Calculated properties

| Crystal | Symmetry | Case | Method | Result |
|---|---|---|---|---|
| Mg3Sc9O2 | P-3m1 | - | LDA | DOS within ~0.4 eV of EF 0.999 states/eV per atom |
| MgInVCl6 | P312 | (11-20) surface, 12.6 Å film | N12-SX | net magnetization 0.22 μB per atom |
| CaGePt | P213, #198 | (001) surface plane, 12.9 Å thick film | r2SCAN | work function Φ 3.83 eV |
| Sb3Se2Te2 | C2/m, #12 | - | HSE06 | calculated band gap 0.00 eV |
| InGa3Al3Sb7 | P1 | neutral Al vacancy (site 3 of 3), 28-atom cell | AM05 | calculated energy separation between the highest filled and lowest empty states 0.000 eV |
| In5Se6Sn | P-1, #2 | closely spaced dopants | r2SCAN+SOC | DOS within ~0.4 eV of EF 0.084 states/eV per atom |
| Rb2RhCo2S4 | Fmmm | - | PET-OMat-S (machine-learned potential) | lowest optical phonon frequency at Γ (imaginary shown as negative) 61.59 1/cm |
| MnPdPt14 | P4/mmm, #123 | Pd_Pt[0] (site 2 of 5), vs. pure elements, 32 atoms/cell | PET-OMat-S (machine-learned potential) | formation energy E_f -0.21 eV |